Simulation summary

DFT-PBEsol gives a rutile TiO2 supercell (8 formula units) containing 1 oxygen vacancy and 1 Mg substituting for Ti (most energetically favorable configuration examined, (101) film epitaxially constrained to the MoO2 lattice, symmetry P1) (remark: not checked against measurements; for one orientation of the dopants) a strain energy relative to the stress-free cell of 58.8 meV per formula unit, a mean in-plane stress (positive if tensile) of 7.6 GPa, a strain imposed on the film's plane through the basal lattice constant (positive if tensile) of 5.12 % and a strain imposed on the film's plane through lattice constant c (positive if tensile) of -6.73 %.
ωB97M-V//r2SCAN+rVV10 gives a full inhibitor layer of (tert-butyl)(dimethylamino)dimethylsilane (bound by SiMe2(tBu)(NMe2) + H* → SiC6H15* + C2H7N) on amorphous Al2O3 with 7.2 OH per nm² (1.11 nm² cell, 1.8 molecules per nm²) (remark: r2SCAN+rVV10 missed its lab check on layers' densities and losses; one patch of a glass that a learned potential made; the slab has a lower form; this layer may not form) a mean reaction energy per molecule of -1.30 eV and a reaction energy of putting back the most weakly held molecule of -1.29 eV.
r2SCAN+rVV10 predicts that the etch step Cl2(g) → Cl (on a further Ge) + Cl (on a further Si), with the surface's Si-Ge parted (the first reaction of Cl2 near the Si-Ge dimer bond of (*Ge)2(*GeH)SiH) on Si0.5Ge0.5(100)(2×1) with one H per dimer atom (initial bond lengths at one Ge site: Ge–H 1.54 Å, Ge–Si 2.40, 2.41, 2.44 Å, cell area 1.22 nm²) (remark: this method missed its lab check on barriers; another bond may react more easily; one random arrangement of the alloy) has an activation barrier (from the adsorbed state) of 0.29 eV, a transition-state energy (relative to the separated reactants) of 0.03 eV, a reverse barrier of 3.31 eV and an overall barrier (largest rise from any state to a later one) of 0.29 eV.
ωB97X-D3(BJ) gives the reactant complex of the gas-phase ligand exchange Ti(N(CH3)2)2Cl2 + AlH3 → TiH(N(CH3)2)Cl2 + AlH2(N(CH3)2) (singlet state) a Ti-N distance (bond that the reaction breaks) of 1.84 Å, a Ti-N Mayer bond order (bond that the reaction breaks) of 1.26, a Al-H distance (bond that the reaction breaks) of 1.66 Å, a Al-H Mayer bond order (bond that the reaction breaks) of 0.52, a Ti-H distance (bond that the reaction forms) of 1.87 Å and a Ti-H Mayer bond order (bond that the reaction forms) of 0.39.
HSE06 ΔSCF on r2SCAN geometries predicts that N on O's site next to S on O's site in monoclinic HfO2 (space group P21/c) (charge -1, on the O site with 3 Hf at 2.04 to 2.14 Å and the O site with 4 Hf at 2.14 to 2.25 Å, atom: Hf with 5 O at 2.10 to 2.22 Å, 1 N at 2.12 Å and 1 S at 2.38 Å, 2.1 Å from the defect) (remark: such values missed their lab check, which had only other elements; the frozen core may make Hf's shifts 10 to 20% too large) has a core-level Hf 4f binding-energy shift (relative to the perfect crystal) of -0.84 eV.
r2SCAN+rVV10 gives OH adsorbed on amorphous InGaZnO4 with 6.9 OH per nm² (0.86 intact molecules per nm²) (remark: one small patch, and a learned potential made the glass; the surface is metastable, as it has a lower form) a deformation energy of the surface of 2.67 eV, a deformation energy of the adsorbate of 0.00 eV, an interaction energy of the deformed adsorbate and surface of -4.26 eV, a nonlocal dispersion term of the adsorption energy of -0.23 eV, a zero-point energy change on adsorption of 0.16 eV and a highest harmonic wavenumber of the adsorbate of 3806 cm-1.
RPBE//rev-vdW-DF2 predicts that the reaction acac* + HCOOH* → Hacac* + HCOO* on Ir(111) (Hacac: acetylacetone (enol), acac: acetylacetonate) has an activation barrier from the separately adsorbed reactants of 0.16 eV.
transition-state theory on HSE06-D3(BJ)//r2SCAN+rVV10 predicts that the reaction PH3(g) → PH2* + H* (dissociative adsorption; PH2 goes to the Si atom and H to the C atom) at the two atoms of one dimer (bare Si and bare C) on clean Si(001)-2×1 (2.36 nm² cell) (remark: r2SCAN+rVV10 missed its lab check on barriers; the adsorbed state is at another site) has a log10 of the rate constant of crossing the barrier in s⁻¹ (from the adsorbed state, 400 °C) of 5.5, a log10 of the rate constant of crossing the barrier in s⁻¹ (from the adsorbed state, 600 °C) of 7.1, a log10 of the rate constant of crossing the barrier in s⁻¹ (from the adsorbed state, 800 °C) of 8.2 and a log10 of the rate constant of crossing the barrier in s⁻¹ (from the adsorbed state, 1000 °C) of 8.9.
r2SCAN+rVV10 gives the reaction O-Hf(NEtMe)3* + H2O → O-Hf(NEtMe)2(OH)* + HNEtMe (co-reactant's ligand exchange; following O-H* + Hf(NEtMe)4 → O-Hf(NEtMe)3* + HNEtMe; the grafted Hf is bonded to two O and one OH of the surface) on hydroxylated monoclinic ZrO2(001), with 7.5 bridging OH per nm² (1.07 nm² cell) (remark: this method missed its lab check on barriers; a higher saddle may lie on the way; the barrier may be largely the molecule's release from another site) an activation barrier (from the adsorbed state) of 0.78 eV, a transition-state energy (relative to the separated reactants) of -0.18 eV and a reverse barrier (from the adsorbed products) of 1.14 eV.
hybrid DFT (HSE06) gives palladium incorporated on the gallium sublattice (Pd(Ga)) in monoclinic Ga2O3 (most stable configuration of each charge state) (remark: not checked against measurements) a lowest principal value of the elastic dipole (positive if it expands the crystal) (charge +1, Fermi level at the valence band top) of 0.0 eV, a middle principal value of the elastic dipole (positive if it expands the crystal) (charge +1, Fermi level at the valence band top) of 2.0 eV and a highest principal value of the elastic dipole (positive if it expands the crystal) (charge +1, Fermi level at the valence band top) of 2.4 eV.
r2SCAN+rVV10 predicts that the reaction Ru(tmm)(CO)3 → Ru(tmm)(CO)2* + CO (Ru(tmm)(CO)3 = tricarbonyl(trimethylenemethane)ruthenium) at a full inhibitor layer of tris(dimethylamino)(methyl)silane (bound by SiMe(NMe2)3 + H* → SiC5H15N2* + C2H7N; 0.7 per nm²) on model SiOCH: methylated a-SiO2, 2.8 Si-CH3 nm⁻², 1.4 OH nm⁻² (A = 1.45 nm² per cell) (remark: not checked against measurements; one patch of a glass that a learned potential made; the slab may have a lower form) has a transition-state energy (relative to the separated reactants) of 1.42 eV, an activation barrier (from the adsorbed state) of 1.97 eV, a shift of the transition-state energy by the inhibitor (inhibited less uninhibited surface, each at its best site) of 0.22 eV, a reaction energy (from the separated reactants to the adsorbed products) of 1.21 eV and a reaction energy (from the separated reactants to the separated products) of 1.43 eV.
ωB97M-V/SMD//B3LYP-D4 gives the first intermediate in the aqueous cleavage of the Si-O bond of Si(OH)2-O in the ring Si(OH)2O(SiH2O)3 (a cluster model of SiO2) by HF (3 further explicit waters, etchant at 1 mol/L, associative path; at this point: adduct) a Si-O Wiberg bond order (bond to the leaving group) of 0.64, an intrinsic atomic orbital charge on the central Si of 1.90 e, an intrinsic atomic orbital charge on the leaving O of -1.00 e and a Si-F Wiberg bond order (new bond) of 0.45.
DFT (LDA) predicts that Cr-doped tetragonal (P42/nmc) HfO2 with Cr on 18.8% of cation sites and compensating vacancies on 4.69% of O sites (zero pressure, one Hf26Cr6O61 SQS) (remark: not checked against measurements; the tetragonal cell is distorted, and is tetragonal only on average) has a shortest edge of the pseudocubic cell of 4.967 Å, a middle edge of the pseudocubic cell of 4.976 Å and a longest edge of the pseudocubic cell of 5.032 Å.
r2SCAN with half a core hole predicts that the mean spectrum of 8 random O atoms in a-In–Ga–Zn–O with cation ratio In:Ga:Zn = 3:1:1 (pristine, quenched model 3, 1 eV broadening, energies calibrated against the measured ZnO peak) (remark: such values missed their lab check; a learned potential made the glass) has an onset of the O K-edge absorption (where the cross-section reaches 0.25 Mb) of 531.70 eV, a centroid of the O K-edge absorption (over 528 to 548 eV) of 538.67 eV, a peak energy of the O K-edge absorption (1st of 2 peaks) of 533.7 eV and a peak energy of the O K-edge absorption (2nd of 2 peaks) of 538.6 eV.
r2SCAN+rVV10//rev-vdW-DF2 predicts that Si2Cl6(ads) → 2 SiCl3(ads) on IrSi(011) (Si termination, cell axes b < a < c) (remark: not checked against measurements) has a reaction energy (each species adsorbed separately) of -2.87 eV.
r2SCAN+rVV10 gives a C atom (bonded to 3 F and C; C-F 1.33 to 1.37 Å, C-C 1.50 Å) of intact adsorbed hexafluoroacetylacetone (enol) on bare Ru(0001) surface (surface coverage 0.99 nm⁻²) a height above the adsorbate-free surface's top heavy atom of 2.9 Å.
rev-vdW-DF2 gives cyclo[C(CH2CH3)CH2CH2CH2CH] adsorbed on Ni/Si-terminated NiSi(010) (axes b < a < c) a zero-point energy change on adsorption of 0 eV, a net Bader charge on the adsorbate of -1.18 e, a work function change on adsorption (one adsorbate per 1.16 nm²) of -0.62 eV and a highest harmonic wavenumber of the adsorbate of 3011 cm-1.
r2SCAN+rVV10//rev-vdW-DF2 predicts that the reaction Rh(CH2CHCHCH2)Cp(g) + 5/11 (CH3)3CNH2(g) → Rh(s) + 57/22 CH2CHCHCH2(g) + 5/11 HCN(g) (remark: this method missed its lab check, putting depositions too far uphill) has an electronic reaction energy of 2.03 eV, a reaction free energy with each gas at 1 bar (200 °C) of 0.42 eV, a reaction free energy with each gas at 1 bar (300 °C) of 0.11 eV and a reaction free energy with each gas at 1 bar (400 °C) of -0.20 eV.
DFT-PBEsol predicts that wurtzite AlN with 16.7% Zn and 16.7% Zr on the cation sublattice ((0001)-oriented film at +1% biaxial strain, single Al32Zn8Zr8N48 special quasirandom structure, monodomain) (remark: not checked against measurements) has a piezoelectric constant e33 of 2.54 C/m², a piezoelectric constant e31 of -0.66 C/m², a piezoelectric constant e15 of -0.27 C/m² and a piezoelectric constant e31,f of a clamped film of -2.03 C/m².
r2SCAN-D4/SMD//B3LYP-D4 predicts that the aqueous cleavage of the Si-H bond of SiH-H on an edge of a ten-atom cage cut from silicon and capped with H, as on a (100) face (a cluster model of silicon) by OH⁻ (with 3 extra explicit water molecules and 1 M etchant, via an associative route) (remark: this method missed its lab check) has a Gibbs energy of the reactant complex relative to the separated reactants (25 °C) of 28.5 kJ/mol, a Gibbs energy of the first transition state relative to the separated reactants (Si-O forms, 25 °C) of 53.7 kJ/mol, a Gibbs energy of the first intermediate relative to the separated reactants (adduct, 25 °C) of 26.8 kJ/mol, a Gibbs energy of the second transition state relative to the separated reactants (Si-H breaks, 25 °C) of 63.5 kJ/mol, a Gibbs energy of the second intermediate relative to the separated reactants (with the bond broken and a new group on the center, 25 °C) of 40.1 kJ/mol and a Gibbs energy of the product complex relative to the separated reactants (25 °C) of -66.1 kJ/mol.
LAK on r2SCAN geometries predicts that a Zn atom (bonded to 4 O; 3.65 Å from the defect) at an O vacancy (charge 0; the missing O was bonded to 1 In and 3 Zn; nearest metals Zn at 1.7 Å, Zn at 1.9 Å, In at 2.2 Å, Zn at 2.4 Å and Zn at 3.1 Å) in amorphous InZnO_x (In/Zn = 1/3) (remark: such values missed their lab check; a learned potential made the glass; it may ionize in a larger cell) has a quadrupole coupling C_Q of ⁶⁷Zn of 41.6 MHz.
PBEsol on rescaled r2SCAN geometries gives a freestanding (010) thin film (t = 0.9 nm) of PtSi (space group Pnma) (d = 5 ML, current parallel to [001], T = 300 K) (remark: not checked against measurements) a ballistic conductance per width (Fermi level shifted by -0.2 eV) of 3.38 G₀/nm, a ballistic conductance per width (Fermi level shifted by -0.1 eV) of 3.13 G₀/nm, a ballistic conductance per width (Fermi level shifted by +0.1 eV) of 3.17 G₀/nm and a ballistic conductance per width (Fermi level shifted by +0.2 eV) of 3.94 G₀/nm.
DFT (LDA) gives the 8-formula-unit BaTiO3 perovskite supercell with 4 Sn substituted for Ti (unstressed Cc phase, one quasi-random configuration, a ≤ b ≤ c in the pseudocubic frame) (remark: the same calculation in r2SCAN+rVV10 missed its lab check; the cell is polar, so this may be a frozen ferroelectric's response) a soft-mode frequency along a of 228 cm-1, a soft-mode frequency along b of 219 cm-1, a soft-mode frequency along c of 219 cm-1, a soft-mode share of the ionic permittivity along a of 0.36, a soft-mode share of the ionic permittivity along b of 0.16 and a soft-mode share of the ionic permittivity along c of 0.16.
r2SCAN on PBEsol geometries gives amorphous solid Al3Ir (melt-quench model) (remark: a learned potential made the glass) a density of states at the Fermi level of 0.26 states/(eV atom) and an energy above the P63/mmc crystal of 0.189 eV/atom.